First-principles data

DFT (r2SCAN) gives Hf4Ir3Rh3 (Cmme) (2 + 2 superlattice) a DOS within ~0.4 eV of E_F of 0.645 states/eV per atom.
hybrid DFT (HSE06) predicts that Er2Ir3Ga (R-3m) has a DOS within ~0.4 eV of E_F of 0.465 states/eV per atom, a near-E_F spin polarization of 1.23 % and a largest local spin magnetic moment μ_spin of 3.035 μ_B.
DFT-PBEsol gives HfZrIr3Ni3 (Pmm2) (superlattice with 1/1 periodicity) a DOS within ~0.4 eV of E_F of 0.790 states/eV per atom.
DFT (r2SCAN) gives Ag2CuNiIn4 (P-6m2) (superlattice with 1/1 periodicity) a DOS within ~0.4 eV of E_F of 0.398 states/eV per atom.
DFT (r2SCAN) predicts that Cr2TiTe2Se2 (P21/m) (superlattice with 2/2 periodicity) has a DOS within ~0.4 eV of E_F of 0.316 states/eV per atom, a near-E_F spin polarization of 90.78 % and a largest local spin magnetic moment μ_spin of 3.571 μ_B.
LAK predicts that MgHfZr (P2/m) (superlattice with 1/1 periodicity) has a DOS within ~0.4 eV of E_F of 0.561 states/eV per atom.
r2SCAN+D3(BJ) gives W2HfVS8 (Pmm2) (superlattice with 1/1 periodicity) (remark: doubtful: the average over energy may be far from the value at the Fermi level itself, and can even change the other way) a DOS within ~0.4 eV of E_F of 0.454 states/eV per atom.
revTPSS gives Ta2VMn (P4/mmm) a DOS within ~0.4 eV of E_F of 0.898 states/eV per atom.
DFT (r2SCAN) gives HfTaS2Se2 (Cm) a DOS within ~0.4 eV of E_F of 0.361 states/eV per atom.
DFT-PBEsol gives Nb4Co6SiGe (P-3m1) (1 + 1 superlattice) a DOS within ~0.4 eV of E_F of 1.149 states/eV per atom.
DFT (r2SCAN) gives VCr2 (I4/mmm) a DOS within ~0.4 eV of E_F of 0.601 states/eV per atom.
DFT (r2SCAN) predicts that Hf6GeBi2 (P-6) has a DOS within ~0.4 eV of E_F of 0.625 states/eV per atom.
DFT (LDA) predicts that HfTiTe3 (P21/m) has a DOS within ~0.4 eV of E_F of 0.690 states/eV per atom.
v2-sregTM predicts that CoPdGe2 (Pmc21) (superlattice with 1/1 periodicity) has a DOS within ~0.4 eV of E_F of 0.344 states/eV per atom.
vdW-DF gives ordered Hf0.5Zr0.5NiAuSi2 (P-4m2) (superlattice with 1/1 periodicity) a DOS within ~0.4 eV of E_F of 0.370 states/eV per atom.
r2SCAN-L gives ordered GaP0.5Sb0.5 (C2/m) a DOS within ~0.4 eV of E_F of 0.406 states/eV per atom.
hybrid DFT (HSE06) gives Pt3Cu2 (R-3m) a DOS within ~0.4 eV of E_F of 0.567 states/eV per atom.
hybrid DFT (HSE06) predicts that InSn (P-3m1) (superlattice with 2/2 periodicity) has a DOS within ~0.4 eV of E_F of 0.480 states/eV per atom.
SCAN+rVV10 gives Ta2Nb2Mn3Fe (Pmm2) (2 + 2 superlattice) a DOS within ~0.4 eV of E_F of 0.471 states/eV per atom, a near-E_F spin polarization of 36.76 % and a largest local spin magnetic moment μ_spin of 1.491 μ_B.
AM05 gives Sr2La2CoRh (C2/m) (superlattice with 2/2 periodicity) a DOS within ~0.4 eV of E_F of 1.034 states/eV per atom.
DFT (LDA) predicts that CuPtAl3 (P2/c) (superlattice with 2/2 periodicity) (remark: doubtful: the k-mesh, or the interpolation on it, may be too coarse) has a DOS within ~0.4 eV of E_F of 0.190 states/eV per atom.
OFR2 gives LaYScGaC (Pmmm) (superlattice with 3/3 periodicity) a DOS within ~0.4 eV of E_F of 0.507 states/eV per atom.
DFT (LDA) predicts that CrFePt2 (Pmm2) (remark: not the ground state) has a DOS within ~0.4 eV of E_F of 1.258 states/eV per atom, a near-E_F spin polarization of -2.53 % and a largest local spin magnetic moment μ_spin of 3.124 μ_B.
r2SCAN-L predicts that ZrNb2Cd (P42/mmc) has a DOS within ~0.4 eV of E_F of 1.180 states/eV per atom.